DFT results

| compound | space group | system | method | result |
|---|---|---|---|---|
| SrLa2Cu6 | - | (10-10) film, about 13 Å thick ({11-20} on the underlying hexagonal axes), with Ag for the outermost Cu | WC | DOS near EF (about ±0.2 eV) 0.711 states/eV per atom |
| (1 1 0)-oriented tetragonal Sc₅Pd₄Al surface | P4/mmm, tetragonal | 9.3 Å thin film | GGA-PBEsol | DOS near EF (about ±0.2 eV) 0.640 states/eV per atom |
| (10-10)-oriented trigonal RuCo₃ surface | P-3m1, trigonal | 8.9 Å thin film | r²SCAN | DOS near EF (about ±0.2 eV) 0.909 states/eV per atom; DOS spin polarization near EF -34.15 %; largest local spin magnetic moment μ_spin 2.082 μB |
| tetragonal CoNiCu₃ | I4mm, tetragonal | - | LDA | DOS near EF (about ±0.2 eV) 1.466 states/eV per atom; largest local spin magnetic moment μ_spin 0.000 μB |
| (1 1 0)-oriented monoclinic LaRhGe surface | C2/m, monoclinic | 8.2 Å thin film | r²SCAN | DOS near EF (about ±0.2 eV) 0.792 states/eV per atom |
| hexagonal La₃AuGa₃Ge₂ | P-62m, hexagonal | - | r²SCAN | DOS near EF (about ±0.2 eV) 0.486 states/eV per atom |
| rhombohedral BaCaIrGa | R3m, rhombohedral | - | LDA | DOS near EF (about ±0.2 eV) 0.661 states/eV per atom; mean carrier speed at the Fermi energy 3.083 10⁵ m/s |
| InSnBi | - | thin (100)-oriented layer, around 9 angstroms thick, outermost indium swapped out for thallium | GGA-PBEsol | DOS near EF (about ±0.2 eV) 0.547 states/eV per atom |
| (1 0 1)-oriented tetragonal Pt₂Ni₃Al₅ surface | P4/mmm, tetragonal | 11.6 Å thin film | GGA-PBEsol | DOS near EF (about ±0.2 eV) 0.434 states/eV per atom |
| (1 0 0)-oriented tetragonal Ru₃CoAl₄ surface | I4/mmm, tetragonal | 4.2 Å thin film | HSE | DOS near EF (about ±0.2 eV) 0.313 states/eV per atom; DOS spin polarization near EF 21.37 %; largest local spin magnetic moment μ_spin 1.808 μB |
| YMnGe | P4/nmm | (100) surface, 11.8 Å film | GGA-PBEsol | DOS near EF (about ±0.2 eV) 0.850 states/eV per atom; DOS spin polarization near EF -17.92 %; largest local spin magnetic moment μ_spin 2.487 μB |
| MgPd2 | Pnma | (010) surface, 8.2 Å film | GGA-PBEsol | DOS near EF (about ±0.2 eV) 0.340 states/eV per atom |